First-principles data

r2SCAN+rVV10 run on a single Mo adatom at a close-packed step, with Ta in every second site of its edge, of Mo(110) (remark: the slab's magnetism may be an artefact; the added element's arrangement is assumed) finished: energy change on moving from the terrace to the foot of the step = -0.752 eV
optB88-vdW//rev-vdW-DF2 run on overlayer of SiH₃ on Si-terminated C54-phase TiSi₂(111), periodic surface cell of 1.36 square nanometres (remark: not checked against measurements) finished: adsorbate formation energy averaged over the layer, 0.7 nm⁻², with chemical potentials set by SiH₄(g) and H₂(g) = -0.35 eV, adsorbate formation energy averaged over the layer, 2.9 nm⁻², with chemical potentials set by SiH₄(g) and H₂(g) = -0.33 eV, adsorbate formation energy averaged over the layer, 4.4 nm⁻², with chemical potentials set by SiH₄(g) and H₂(g) = -0.34 eV
PBE0-D3(BJ) run on gas-phase reaction MoOCl4 + SiH4 → Mo(O)HCl3 + SiH3Cl (remark: not checked against measurements) finished: HTS − ΣH(separated reactants) at 298 K, one step = 71.4 kJ/mol, S(TS) − ΣS(separated reactants) at 298 K and 1 bar, one step = -136 J/(mol K)
ωB97M-V/SMD//B3LYP-D4 run on Si–N bond cleavage by HF together with H₃O⁺ in the silicon nitride cluster model Si(OH)₂F-NHSiH₃ in aqueous solution, extra explicit H2O: 3, etchant: 1 mol/L, preassociated, mechanism: associative (remark: this method missed its lab check; the change with temperature is unreliable; ωB97M-V's Si-N barriers are far below those from measured etch rates) finished: Gibbs energy of activation at 80 °C taken as the largest increase from the reactants or any preceding minimum = 48.1 kJ/mol, decadic logarithm of the Eyring–Polanyi rate per bond in s⁻¹ at 80 °C with the pre-formed etchant complex at 1 mol dm⁻³ = 5.8